Q: What does DD-r2SCAN give for the point defect $\mathrm{V_{O}}$ in monoclinic hafnium(IV) oxide (O site type: 4 × Hf at mean 2.20 Å, spin polarization 0 μB at q = 0 and 1 μB at q = -1) (remark: such values missed their lab check)?
A: The relaxation energy in charge state 0, from the equilibrium geometry of charge state -1 is 0.84 eV, the dimensionless Huang–Rhys coupling constant S for the defect relaxing in charge state 0 from its charge -1 geometry is 23, the 1D effective phonon energy ħΩ, charge 0, 0/-1 CCD is 29 meV, the relaxation energy in charge state -1, from the equilibrium geometry of charge state 0 is 0.75 eV, the dimensionless Huang–Rhys coupling constant S for the defect relaxing in charge state -1 from its charge 0 geometry is 20 and the 1D effective phonon energy ħΩ, charge -1, 0/-1 CCD is 28 meV.